DFT results

1. amorphous Hf85Si10Al5 oxide: r2SCAN+rVV10 (remark: a learned potential made the glass; this method failed its lab check; its conductivities tend to be low) Allen–Feldman thermal conductivity κ_AF at T = 600 K 0.953 W/mK
2. amorphous C84H16 (2.822 g/cc): r2SCAN+rVV10 (remark: a learned potential made the glass; the glass is under strong stress; this method failed its lab check; its conductivities tend to be low) Allen–Feldman thermal conductivity κ_AF at T = 100 K 0.436 W/mK, Allen–Feldman thermal conductivity κ_AF at T = 150 K 0.845 W/mK, Allen–Feldman thermal conductivity κ_AF at T = 200 K 1.26 W/mK, Allen–Feldman thermal conductivity κ_AF at T = 250 K 1.65 W/mK, Allen–Feldman thermal conductivity κ_AF at T = 400 K 2.50 W/mK, Allen–Feldman thermal conductivity κ_AF at T = 500 K 2.85 W/mK
3. amorphous Si0.93Zr0.07O0.35N1.1: r2SCAN+rVV10 (remark: a learned potential made the glass; this method failed its lab check; its conductivities tend to be low) Allen–Feldman thermal conductivity κ_AF at T = 600 K 1.51 W/mK
4. amorphous As27Te29S27Se17: r2SCAN+rVV10 (remark: a learned potential made the glass; this method failed its lab check; its conductivities tend to be low) Allen–Feldman thermal conductivity κ_AF at T = 100 K 0.125 W/mK, Allen–Feldman thermal conductivity κ_AF at T = 150 K 0.131 W/mK, Allen–Feldman thermal conductivity κ_AF at T = 200 K 0.133 W/mK, Allen–Feldman thermal conductivity κ_AF at T = 250 K 0.135 W/mK, Allen–Feldman thermal conductivity κ_AF at T = 400 K 0.136 W/mK, Allen–Feldman thermal conductivity κ_AF at T = 500 K 0.137 W/mK
5. amorphous Hf72Al28 oxynitride with 50% N: r2SCAN+rVV10 (remark: a learned potential made the glass; this method failed its lab check; its conductivities tend to be low) Allen–Feldman thermal conductivity κ_AF at T = 600 K 0.916 W/mK
6. amorphous Si65Al21Zr14 oxynitride with 51% N: r2SCAN+rVV10 (remark: a learned potential made the glass; this method failed its lab check; its conductivities tend to be low) Allen–Feldman thermal conductivity κ_AF at T = 100 K 0.435 W/mK, Allen–Feldman thermal conductivity κ_AF at T = 150 K 0.666 W/mK, Allen–Feldman thermal conductivity κ_AF at T = 200 K 0.840 W/mK, Allen–Feldman thermal conductivity κ_AF at T = 250 K 0.970 W/mK, Allen–Feldman thermal conductivity κ_AF at T = 400 K 1.20 W/mK, Allen–Feldman thermal conductivity κ_AF at T = 500 K 1.28 W/mK
7. amorphous ZrO2–Al2O3–HfO2–SiO2 (47.5 mol% ZrO2, 13 mol% Al2O3, 20.3 mol% HfO2, 19.2 mol% SiO2): r2SCAN+rVV10 (remark: a learned potential made the glass; this method failed its lab check; its conductivities tend to be low) Allen–Feldman thermal conductivity κ_AF at T = 600 K 1.09 W/mK
8. amorphous Ge33Te61Se6: r2SCAN+rVV10 (remark: a learned potential made the glass; this method failed its lab check; its conductivities tend to be low) Allen–Feldman thermal conductivity κ_AF at T = 600 K 0.135 W/mK
9. amorphous Hf40La36Zr24 oxynitride with 25% N: r2SCAN+rVV10 (remark: a learned potential made the glass; this method failed its lab check; its conductivities tend to be low) Allen–Feldman thermal conductivity κ_AF at T = 100 K 0.399 W/mK, Allen–Feldman thermal conductivity κ_AF at T = 150 K 0.533 W/mK, Allen–Feldman thermal conductivity κ_AF at T = 200 K 0.630 W/mK, Allen–Feldman thermal conductivity κ_AF at T = 250 K 0.698 W/mK, Allen–Feldman thermal conductivity κ_AF at T = 400 K 0.802 W/mK, Allen–Feldman thermal conductivity κ_AF at T = 500 K 0.833 W/mK
10. amorphous S54Sb46: r2SCAN+rVV10 (remark: a learned potential made the glass; this method failed its lab check; its conductivities tend to be low) Allen–Feldman thermal conductivity κ_AF at T = 100 K 0.154 W/mK, Allen–Feldman thermal conductivity κ_AF at T = 150 K 0.173 W/mK, Allen–Feldman thermal conductivity κ_AF at T = 200 K 0.182 W/mK, Allen–Feldman thermal conductivity κ_AF at T = 250 K 0.187 W/mK, Allen–Feldman thermal conductivity κ_AF at T = 400 K 0.194 W/mK, Allen–Feldman thermal conductivity κ_AF at T = 500 K 0.195 W/mK
11. amorphous SnO2-Ga2O3-In2O3 (molar ratio 68.4:18.4:13.2): r2SCAN+rVV10 (remark: a learned potential made the glass; this method failed its lab check; its conductivities tend to be low) Allen–Feldman thermal conductivity κ_AF at T = 100 K 0.453 W/mK, Allen–Feldman thermal conductivity κ_AF at T = 150 K 0.606 W/mK, Allen–Feldman thermal conductivity κ_AF at T = 200 K 0.713 W/mK, Allen–Feldman thermal conductivity κ_AF at T = 250 K 0.788 W/mK, Allen–Feldman thermal conductivity κ_AF at T = 400 K 0.906 W/mK, Allen–Feldman thermal conductivity κ_AF at T = 500 K 0.942 W/mK
12. amorphous Ga52Ge28Si20 oxide: r2SCAN+rVV10 (remark: a learned potential made the glass; this method failed its lab check; its conductivities tend to be low) Allen–Feldman thermal conductivity κ_AF at T = 600 K 0.762 W/mK
13. amorphous SiO2–P2O5–Al2O3 (81.7 mol% SiO2, 12.4 mol% P2O5, 5.9 mol% Al2O3): r2SCAN+rVV10 (remark: a learned potential made the glass; this method failed its lab check; its conductivities tend to be low) Allen–Feldman thermal conductivity κ_AF at T = 600 K 1.09 W/mK
14. amorphous SnO2–ZnO–ZrO2 (56 mol% SnO2, 38 mol% ZnO, 6 mol% ZrO2): r2SCAN+rVV10 (remark: a learned potential made the glass; this method failed its lab check; its conductivities tend to be low) Allen–Feldman thermal conductivity κ_AF at T = 100 K 0.456 W/mK, Allen–Feldman thermal conductivity κ_AF at T = 150 K 0.610 W/mK, Allen–Feldman thermal conductivity κ_AF at T = 200 K 0.716 W/mK, Allen–Feldman thermal conductivity κ_AF at T = 250 K 0.790 W/mK, Allen–Feldman thermal conductivity κ_AF at T = 400 K 0.905 W/mK, Allen–Feldman thermal conductivity κ_AF at T = 500 K 0.940 W/mK
15. amorphous H30B29N21Si20 at 1.978 g/cm³: r2SCAN+rVV10 (remark: a learned potential made the glass; this method failed its lab check; its conductivities tend to be low) Allen–Feldman thermal conductivity κ_AF at T = 100 K 0.335 W/mK, Allen–Feldman thermal conductivity κ_AF at T = 150 K 0.478 W/mK, Allen–Feldman thermal conductivity κ_AF at T = 200 K 0.579 W/mK, Allen–Feldman thermal conductivity κ_AF at T = 250 K 0.653 W/mK, Allen–Feldman thermal conductivity κ_AF at T = 400 K 0.784 W/mK, Allen–Feldman thermal conductivity κ_AF at T = 500 K 0.830 W/mK
16. amorphous SnO2–In2O3–WO3 (53.7 mol% SnO2, 22 mol% In2O3, 24.4 mol% WO3): r2SCAN+rVV10 (remark: a learned potential made the glass; this method failed its lab check; its conductivities tend to be low) Allen–Feldman thermal conductivity κ_AF at T = 600 K 0.775 W/mK
17. amorphous H35Si30N25O10 (2.206 g/cc): r2SCAN+rVV10 (remark: a learned potential made the glass; this method failed its lab check; its conductivities tend to be low) Allen–Feldman thermal conductivity κ_AF at T = 100 K 0.329 W/mK, Allen–Feldman thermal conductivity κ_AF at T = 150 K 0.469 W/mK, Allen–Feldman thermal conductivity κ_AF at T = 200 K 0.571 W/mK, Allen–Feldman thermal conductivity κ_AF at T = 250 K 0.650 W/mK, Allen–Feldman thermal conductivity κ_AF at T = 400 K 0.803 W/mK, Allen–Feldman thermal conductivity κ_AF at T = 500 K 0.861 W/mK
18. amorphous SiO2–Al2O3–ZrO2 (67.1 mol% SiO2, 22 mol% Al2O3, 11 mol% ZrO2): r2SCAN+rVV10 (remark: a learned potential made the glass; this method failed its lab check; its conductivities tend to be low) Allen–Feldman thermal conductivity κ_AF at T = 100 K 0.427 W/mK, Allen–Feldman thermal conductivity κ_AF at T = 150 K 0.597 W/mK, Allen–Feldman thermal conductivity κ_AF at T = 200 K 0.717 W/mK, Allen–Feldman thermal conductivity κ_AF at T = 250 K 0.806 W/mK, Allen–Feldman thermal conductivity κ_AF at T = 400 K 0.963 W/mK, Allen–Feldman thermal conductivity κ_AF at T = 500 K 1.02 W/mK
19. amorphous Si0.39Y0.36Al0.25O1.23N0.31: r2SCAN+rVV10 (remark: a learned potential made the glass; this method failed its lab check; its conductivities tend to be low) Allen–Feldman thermal conductivity κ_AF at T = 600 K 1.03 W/mK
20. amorphous Si58Al32B10 oxide: r2SCAN+rVV10 (remark: a learned potential made the glass; this method failed its lab check; its conductivities tend to be low) Allen–Feldman thermal conductivity κ_AF at T = 100 K 0.447 W/mK, Allen–Feldman thermal conductivity κ_AF at T = 150 K 0.631 W/mK, Allen–Feldman thermal conductivity κ_AF at T = 200 K 0.762 W/mK, Allen–Feldman thermal conductivity κ_AF at T = 250 K 0.858 W/mK, Allen–Feldman thermal conductivity κ_AF at T = 400 K 1.03 W/mK, Allen–Feldman thermal conductivity κ_AF at T = 500 K 1.09 W/mK
21. amorphous SiO2–La2O3–ZrO2 (57.1 mol% SiO2, 14.3 mol% La2O3, 28.6 mol% ZrO2): r2SCAN+rVV10 (remark: a learned potential made the glass; this method failed its lab check; its conductivities tend to be low) Allen–Feldman thermal conductivity κ_AF at T = 100 K 0.363 W/mK, Allen–Feldman thermal conductivity κ_AF at T = 150 K 0.491 W/mK, Allen–Feldman thermal conductivity κ_AF at T = 200 K 0.581 W/mK, Allen–Feldman thermal conductivity κ_AF at T = 250 K 0.646 W/mK, Allen–Feldman thermal conductivity κ_AF at T = 400 K 0.757 W/mK, Allen–Feldman thermal conductivity κ_AF at T = 500 K 0.796 W/mK
22. amorphous Ge47Te31Si13Sb9: r2SCAN+rVV10 (remark: a learned potential made the glass; this method failed its lab check; its conductivities tend to be low) Allen–Feldman thermal conductivity κ_AF at T = 100 K 0.157 W/mK, Allen–Feldman thermal conductivity κ_AF at T = 150 K 0.168 W/mK, Allen–Feldman thermal conductivity κ_AF at T = 200 K 0.172 W/mK, Allen–Feldman thermal conductivity κ_AF at T = 250 K 0.174 W/mK, Allen–Feldman thermal conductivity κ_AF at T = 400 K 0.176 W/mK, Allen–Feldman thermal conductivity κ_AF at T = 500 K 0.177 W/mK
23. amorphous Al2O3–SiO2–MgO–SrO (25.8 mol% Al2O3, 32.7 mol% SiO2, 23.9 mol% MgO, 17.6 mol% SrO): r2SCAN+rVV10 (remark: a learned potential made the glass; this method failed its lab check; its conductivities tend to be low) Allen–Feldman thermal conductivity κ_AF at T = 600 K 1.14 W/mK
24. amorphous Si oxynitride with 32% N: r2SCAN+rVV10 (remark: a learned potential made the glass; this method failed its lab check; its conductivities tend to be low) Allen–Feldman thermal conductivity κ_AF at T = 600 K 1.32 W/mK
25. amorphous ZrO2-ZnO-Nb2O5-TeO2 (molar ratio 79:13.3:2.6:5.1): r2SCAN+rVV10 (remark: a learned potential made the glass; this method failed its lab check; its conductivities tend to be low) Allen–Feldman thermal conductivity κ_AF at T = 100 K 0.475 W/mK, Allen–Feldman thermal conductivity κ_AF at T = 150 K 0.668 W/mK, Allen–Feldman thermal conductivity κ_AF at T = 200 K 0.804 W/mK, Allen–Feldman thermal conductivity κ_AF at T = 250 K 0.899 W/mK, Allen–Feldman thermal conductivity κ_AF at T = 400 K 1.05 W/mK, Allen–Feldman thermal conductivity κ_AF at T = 500 K 1.09 W/mK
26. amorphous TiO2–Ga2O3–GeO2–SiO2 (35.1 mol% TiO2, 17 mol% Ga2O3, 24.6 mol% GeO2, 23.4 mol% SiO2): r2SCAN+rVV10 (remark: a learned potential made the glass; this method failed its lab check; its conductivities tend to be low) Allen–Feldman thermal conductivity κ_AF at T = 600 K 0.893 W/mK
27. amorphous Ta54Al29Ti17 oxide: r2SCAN+rVV10 (remark: a learned potential made the glass; this method failed its lab check; its conductivities tend to be low) Allen–Feldman thermal conductivity κ_AF at T = 100 K 0.364 W/mK, Allen–Feldman thermal conductivity κ_AF at T = 150 K 0.512 W/mK, Allen–Feldman thermal conductivity κ_AF at T = 200 K 0.623 W/mK, Allen–Feldman thermal conductivity κ_AF at T = 250 K 0.706 W/mK, Allen–Feldman thermal conductivity κ_AF at T = 400 K 0.851 W/mK, Allen–Feldman thermal conductivity κ_AF at T = 500 K 0.900 W/mK
28. amorphous B2O3–MgO–SiO2–CaO (34.2 mol% B2O3, 34.9 mol% MgO, 17.4 mol% SiO2, 13.4 mol% CaO): r2SCAN+rVV10 (remark: a learned potential made the glass; this method failed its lab check; its conductivities tend to be low) Allen–Feldman thermal conductivity κ_AF at T = 100 K 0.430 W/mK, Allen–Feldman thermal conductivity κ_AF at T = 150 K 0.592 W/mK, Allen–Feldman thermal conductivity κ_AF at T = 200 K 0.701 W/mK, Allen–Feldman thermal conductivity κ_AF at T = 250 K 0.777 W/mK, Allen–Feldman thermal conductivity κ_AF at T = 400 K 0.909 W/mK, Allen–Feldman thermal conductivity κ_AF at T = 500 K 0.959 W/mK
29. amorphous B2O3–SiO2–Na2O (57.4 mol% B2O3, 36.1 mol% SiO2, 6.6 mol% Na2O): r2SCAN+rVV10 (remark: a learned potential made the glass; this method failed its lab check; its conductivities tend to be low) Allen–Feldman thermal conductivity κ_AF at T = 600 K 0.865 W/mK
30. amorphous Al2O3–Y2O3–HfO2–ZrO2 (38.6 mol% Al2O3, 18.9 mol% Y2O3, 28.3 mol% HfO2, 14.2 mol% ZrO2): r2SCAN+rVV10 (remark: a learned potential made the glass; this method failed its lab check; its conductivities tend to be low) Allen–Feldman thermal conductivity κ_AF at T = 100 K 0.416 W/mK, Allen–Feldman thermal conductivity κ_AF at T = 150 K 0.603 W/mK, Allen–Feldman thermal conductivity κ_AF at T = 200 K 0.743 W/mK, Allen–Feldman thermal conductivity κ_AF at T = 250 K 0.846 W/mK, Allen–Feldman thermal conductivity κ_AF at T = 400 K 1.02 W/mK, Allen–Feldman thermal conductivity κ_AF at T = 500 K 1.07 W/mK
31. amorphous Te36Ge27Se27S10: r2SCAN+rVV10 (remark: a learned potential made the glass; this method failed its lab check; its conductivities tend to be low) Allen–Feldman thermal conductivity κ_AF at T = 600 K 0.136 W/mK
32. amorphous Se50As27Sb23: r2SCAN+rVV10 (remark: a learned potential made the glass; this method failed its lab check; its conductivities tend to be low) Allen–Feldman thermal conductivity κ_AF at T = 600 K 0.164 W/mK